PET-MAD-S 1.6 (machine-learned potential) predicts that Ti₃VSi₂Ge₂ (#47) has an atomic volume of 14.8 Å³ per atom.